Simulation summary

Calculations on an O atom (bonded to 2 In and 1 Ga; 3.65 Å from the defect) at an O vacancy holding one H (charge -1; as H on metal; the missing O was bonded to 1 In, 1 Ga and 2 Zn; nearest metals Ga at 1.8 Å, Zn at 1.8 Å, In at 2.4 Å, Zn at 2.4 Å and Ga at 2.6 Å) in amorphous In-Ga-Zn oxide (In:Ga:Zn = 3:2:1) with r2SCAN (remark: not checked against measurements; a learned potential made the glass; it may ionize in a larger cell; metals trap two of the electrons, and in HSE06 such forms are almost never as stable as charge +1; without the cell's charged background, about 0.2 eV higher per unit of positive charge; with the core hole its sign may differ) yield an initial-state O 1s core-level binding energy shift relative to the O average in the defect-free film of -0.23 eV and a ΔEB(O 1s, initial state) with respect to the same site in the defect-free cell of -0.31 eV.
With rev-vdW-DF2//r²SCAN+rVV10, we obtain for initially bare diamond(100), with symmetric dimers (2×1), after adsorbing 7.9 HF per nm² (1.01 nm² cell) (remark: r2SCAN+rVV10 missed its lab check on level shifts; r2SCAN+rVV10's magnetism here may be an artefact) a shift of the vacuum level from the unmodified surface, relative to the potential deep in the slab of -0.37 eV.
With HSE06-D3(BJ) on r²SCAN+rVV10 geometries, we obtain for a bilayer of WSiGeN4 (N-Si-N-W-N-Ge-N from the bottom) on WSi2N4 in AbBcBbA AcCbCcA stacking (stacking written from the bottom layer up, anion sites capitalized, lattice mismatch fully accommodated by strain) (remark: not checked against measurements; sensitive to the layer spacing, which this method didn't relax) an energy relative to AbBcBbA BaAcAaB stacking of 125.78 meV per unit cell.
Calculations on the aqueous reaction Si(NH2)3-NH2 + HF2⁻ (Si–N scission, SiN_x cluster model) (1 M etchant, 4 more waters treated explicitly, associative channel) with LC-ωPBE-D3(BJ)/SMD//B3LYP-D4 (remark: this method missed its lab check; ωB97M-V's Si-N barriers are far below those from measured etch rates) yield a ΔG‡ at 25 °C (maximum rise in G from the reactants or any prior minimum) of 31.0 kJ/mol and a log10 of the per-bond transition state theory rate in s⁻¹ at 25 °C in 1 M etchant of 7.4.
Calculations on an unsupported 5-cation-layer (111) slab cleaved from ferroelectric o-HfO2 (Pca21) (polar axis along c, each face with 1 × (2 N substituted for 3 O) per 45 Å² surface cell) with one-shot HSE06 on r²SCAN+rVV10 orbitals and geometries (remark: not checked against measurements; the k-mesh can miss a band edge) yield a bulk-based EA of the positively polarized surface of 0.39 eV and a bulk-based EA of the negatively polarized surface of 1.87 eV.
Calculations on the reaction Al(C2H5)2(EtCp)* → Al(C2H5)(EtCp)* + C2H5* on Al-terminated Ni2Al3(10-11) with r²SCAN+rVV10//rev-vdW-DF2 (remark: this method puts whole depositions too far uphill; an adsorbate's ring lies on the surface, and has nearly left its metal) yield a ΔrE for separately adsorbed species of -0.51 eV.
Calculations on a Ga atom (with a share of the trapped electrons; neighbours O at 1.87, 1.92 and 1.93 Å; nearest metal Ga at 2.64 Å; 1.58 Å from the defect) at an O vacancy (charge 0; the missing O was bonded to 3 Ga; nearest metals Ga at 1.6 Å, Ga at 1.7 Å, Ga at 2.4 Å, Zn at 3.0 Å and Zn at 3.4 Å) in amorphous Ga-Zn oxide (Ga:Zn = 1:1) with LAK on r²SCAN geometries (remark: such values missed their lab check; a learned potential made the glass) yield a ⁷¹Ga NMR quadrupolar coupling parameter C_Q of -14.9 MHz and an EFG asymmetry parameter η of 0.59.
With r2SCAN, we obtain for Mn-for-Si substitution at the (101) twin interface in MnP-type NiSi (replacing Si at the most open boundary site, coverage of one solute atom per 1.01 nm²) (remark: not checked against measurements) an E_seg vs. substitutional solute in bulk NiSi (E_seg < 0: segregation favored) of -0.38 eV.
With RPBE on rescaled rev-vdW-DF2 geometries, we obtain for the Ni_Ru defect 2.3 Å below the Ru(10-11) surface (remark: the same calculation in rev-vdW-DF2 missed its lab check on pure metals) a substitution energy relative to bulk Ru and ferromagnetic bulk Ni of 0.52 eV and a segregation energy E_seg with respect to the same type of site at a depth of 4.4 Å (negative if this site is favoured) of 0.17 eV.
Calculations on the band of the symmetric C-H stretch of CH3 bonded to N (one mode per cell) at the reacting site after the step SiMe3(NMe2) → SiMe3* + NMe2* on bare monoclinic ZrO2 (-111) slab (1.3 nm² per periodic cell) with r²SCAN+rVV10 (remark: the product may have lower forms) yield a mean length of the bonds involved in the stretch of 1.101 Å and a k∥ (Cartesian, interatomic, along the bond) of 27.5 eV/Å².
Calculations on a C atom (bonded to O and Co; one of 2 alike) of intact adsorbed Co(CO)3(NO) on Ir(111) with one fcc-bound O atom per four top-layer Ir atoms (2×2 periodicity) (coverage 0.98 × 10¹⁴ cm⁻²) with r²SCAN ΔSCF on r²SCAN+rVV10 geometries (remark: not checked against measurements; partly dissociated, with a bond stretched by over 18%; at best metastable, as a reacted form is lower) yield a C 1s BE shift (adsorbate-free surface WF added, ref. C bound to O and Co in Co(CO)3(NO) gas) of -2.10 eV, an initial-state part of the C 1s shift (relative to C bonded to O and Co in gaseous Co(CO)3(NO), after adding the adsorbate-free surface's work function) of 0.63 eV and a final-state (screening) part of the C 1s shift (relative to C bonded to O and Co in gaseous Co(CO)3(NO), after adding the adsorbate-free surface's work function) of -2.73 eV.
Calculations on magnesium at the indium position adjacent to phosphorus on the indium site (Mg_In–P_In) in InP (indium(III) phosphide) (most stable configuration of each charge state) with r2SCAN (remark: one charge would lose its carrier to a band) yield an acceptor ionization energy (0/1-) of 1.05 eV, a pressure derivative of the (0/-1) level position above the valence-band maximum of -5 meV/GPa and a d[EC − ε(0/-1)]/dP of 91 meV/GPa.
Calculations on the gas-phase GeH2(CH3)2 + Al(CH3)3 ligand-exchange product complex before dissociation into GeH(CH3)3 and AlH(CH3)2 (multiplicity = 1) with ωB97X-D3(BJ) yield an Al–H distance (bond formed in the reaction) of 1.60 Å and a Mayer bond order of the Al–H bond formed in the reaction of 0.90.
With binary-encounter-Bethe (BEB) theory on Hartree-Fock orbitals with an ωB97M-V threshold, we obtain for gaseous Cr(CO)5(NCMe) (name: (acetonitrile)pentacarbonylchromium) (remark: not checked against measurements; its ionization threshold is unsure) a maximum total EI cross section of 22.9 Å² and an energy of the electron-impact ionisation cross-section maximum of 94 eV.
Calculations on intermetallic Ni2AuSn4 (R-3m) with r²SCAN + SOC (remark: not checked against measurements) yield a ħ²ω_p² (Drude, E ∥ a) of 40.6 eV² and a squared Drude plasma frequency (ħω_p)² along c of 16.5 eV².
With r²SCAN-D4/SMD//B3LYP-D4, we obtain for hydrolysis of the Si–O bond in the SiO2 cluster model SiF3-OSiH3 by H2O in aqueous solution (neat H₂O, associative path, 6 added explicit H₂O) (remark: this method missed its lab check; no saddle was found, so a constrained structure stands in for it) a first transition-state free energy referenced to the reactants at infinite separation (silicon–oxygen bond formation, 25 °C) of 21.1 kJ/mol and a free energy of TS3 with respect to the isolated reactants at 25 °C for Si–O bond cleavage with 2 hydrogen transfers of 17.6 kJ/mol.
Calculations on chlorine at the oxygen position adjacent to fluorine at the oxygen position (Cl_O–F_O) in sapphire (aluminium oxide) (charge -2, atom: Cl with 4 Al at 2.19 to 2.48 Å, 1 F at 2.34 Å and 5 O at 2.69 to 2.71 Å, part of the defect) with PBEsol ΔSCF on r²SCAN geometries (remark: such values missed their lab check, which had only other elements) yield a ΔEB(Cl 2p) relative to Cl_O (q = +1) of -2.13 eV.
With rev-vdW-DF2, we obtain for a bilayer of BiTeCl (Te-Bi-Cl from the bottom) on BiTeCl (Cl-Bi-Te from the bottom) in AcB AcB stacking (stacking sequence read from the bottom up, capital letters denote anions) (remark: not checked against measurements) an interlayer shear mode of rigid layers of 16.3 1/cm and an interlayer breathing mode frequency in the rigid-layer approximation of 23.2 1/cm.
Calculations on the reaction H2S → SH* + H* (dissociative adsorption) on bare monoclinic WO3(001) (1.08 nm² cell) with HSE06-D3(BJ)//r²SCAN+rVV10 (remark: not checked against measurements) yield an E_ads of the unreacted molecule (negative = bound) of -0.91 eV and a reaction energy ΔE, separated reactants → product of 0.19 eV.
With rev-vdW-DF2, we obtain for SiH4 adsorbed on Mo(110) already carrying 6.2 I adatoms per square nanometre (slab cell with a surface area of 1.12 nm²) (remark: the layer rearranges into a higher form than its reference, and a lower one may exist; it may split as it lands) a Bader charge on the adsorbate (net) of -0.62 e, a ΔΦ_ads of 0.21 eV and a wavenumber of the stiffest harmonic adsorbate mode of 2123 1/cm.
Calculations on Ca-substituted polar orthorhombic ZrO2 with Ca on 6.25% of cation sites and 3.12% of the O sites vacant to compensate it (coherently strained (001) film, +2% biaxial, disorder represented by one Zr30Ca2O62 quasirandom cell, single ferroelectric domain, 1-axis long, 3-axis parallel to the fluorite-referenced polarization) with r²SCAN+rVV10 (remark: the polar phase is strongly distorted) yield an elastic constant C33 without internal-strain relaxation of 411 GPa.
With rev-vdW-DF2//r²SCAN+rVV10, we obtain for the etch step (*O)3Si(NH2) + HF(g) + HF(g) → (*O)2SiF(NH2) + *OH + HF(g) (HF breaking the Si-O back bond, with a second HF as the proton's relay) on α-cristobalite SiO2(101) with 4.9 NH2 per nm² (1.63 nm² cell) (remark: not checked against measurements; a better way to the gas may need less; the surface is metastable, as it has a lower form) an energy required to desorb the volatile reaction product of 0.59 eV.
With DD-r²SCAN, we obtain for interstitial H in zinc-blende AlAs (F-43m) (net spin 0 μB at charge +1 and 1 μB at charge 0) (remark: one charge is never the lowest (negative U)) a (1+/0) defect level above the top of the valence band of 1.66 eV and a donor ionization energy (1+/0) of 0.69 eV.
With HSE06, we obtain for a Ga vacancy near the interface of SiO2 on the polar faces of GaN (6.0 Å into the GaN from interface 1, the Ga face, (0001), of GaN against SiO2, at a site bonded to 4 N) (remark: one site in one model; this method missed its lab check) a Fermi contact coupling of 14N at the atom carrying the most spin, charge state 0 of 12.5 MHz.
With RPBE//r²SCAN+rVV10, we obtain for the etch step (*As)2(*AsH)GaF → the surface without it + GaF(g) (GaF leaving; once the site has reacted with 1 HF) on GaAs(110) (clean surface) (A_cell = 1.35 nm²) (remark: not checked against measurements; it's only for a move to another site) a reaction energy with the products still on the surface, before desorption of 1.07 eV.
With rev-vdW-DF2, we obtain for nitrogen outdiffusion at the platinum (111) surface (10.6 at./nm² of adsorbed N (5 per simulation cell), weakest-bound atom migrating from the deeper (2.15–4.3 Å) to the shallower (≤ 2.15 Å) subsurface region, most stable site in each, others as surface spectators) (remark: not checked against measurements) an effective barrier for the overall process, ZPE not included of 1.77 eV, a ZPE correction to the activation energy of -0.06 eV and a ν0(300 °C) of 1.2e+13 s⁻¹.
With r²SCAN on r²SCAN+rVV10 geometries, we obtain for a P atom (bonded to N and 2 Ta of the surface) of reacted PCl3 (split into P (on N and Ta) and 3 × Cl (on Ta)) on clean, distorted cubic TaN(100) surface (coverage 0.65 × 10¹⁴ cm⁻²) (remark: the thin slab distorts; the surface is metastable, as it has a lower form; other products may be lower) a ground-state Bader charge of P of 0.07 e, a Bader charge on P in the core-hole state, including the charge of the hole of -0.24 e and a gain in QTAIM electron population of the adsorbate due to the core hole (exaggerates the charge transfer) of 1.32.
With ωB97M-V/SMD//B3LYP-D4 with no outer waters, we obtain for the MoOCl2(OH)3²⁻ ion in water solution (distorted octahedral, S = 1/2) an orbital energy of the HOMO of -8.442 eV, an E_LUMO (possibly a diffuse state) of 0.339 eV, a continuum solvation energy of -797.0 kJ/mol and a dipole moment about the center of mass of 0.95 D.
Calculations on a recoil event initiated on the nitrogen sublattice of BN (boron nitride) (F-43m) (PKA bonded to 4 B, 184-atom supercell, T = 0 K, recoil about 3° off [-1-1-1] and 3° from the direction to a bonded neighbor, impact parameter 0.1 Å with the B atom 1.6 Å ahead, single trajectory at a PKA energy of 97.2 eV) with r2SCAN (remark: not checked against measurements; run without spin, though a magnetic state lies lower) yield a stored defect energy after relaxation of 20.23 eV.
Calculations on InGaZnO4 (R3m) with Zr on 4% of the In sites (4.9×10²⁰ cm⁻³) (crystal with Ga and Zn in separate layers, periodic array of neutral dopants, at the undoped r2SCAN lattice, no spin-orbit coupling) with LAK on r²SCAN geometries (remark: the same calculation in HSE06 missed its lab check) yield a theoretical energy gap change of the dopant-free host with an equal number of excess electrons in a homogeneous neutralizing background of 0.006 eV, a blue shift of the absorption edge of the undoped host at the same electron concentration in jellium of 0.773 eV, an optical effective mass for the same electron doping modelled by a uniform neutralising background instead of dopants of 0.359 m₀ and an unscreened free-carrier plasma energy of the undoped crystal with as many electrons and a uniform neutralising background of 1.37 eV.
Calculations on layered hexagonal (held flat) Al0.75Sc0.25N with Ca on 4.17% of the cation sites and Hf on 4.17% of the cation sites (stress-free, one quasi-random Al32Sc12Hf2Ca2N48 cell) with PBEsol (remark: not checked against measurements) yield an E − Ewz of 60.7 meV per formula unit.
Calculations on adsorbed atomic Cl on the (100) surface of TiN (Fm-3m) (unreconstructed, with the step along [010], on the vicinal (501) surface with terraces 10.5 Å wide, one Cl per 8.4 Å of step) with PBEsol (remark: the same calculation in r2SCAN+rVV10 missed its lab check) yield an energetic preference for the best step site over the best terrace site (positive for accumulation at steps) of 0.91 eV, a ΔE_step per unit step length (Cl, terrace → step) of -109 meV/Å, a log10 of the step-to-terrace site occupancy ratio (most stable site of each, dilute Boltzmann estimate at 25 °C) of 15.5, a log10 of the step-to-terrace site occupancy ratio (most stable site of each, dilute Boltzmann estimate at 200 °C) of 9.7 and a log10 of the step-to-terrace site occupancy ratio (most stable site of each, dilute Boltzmann estimate at 400 °C) of 6.8.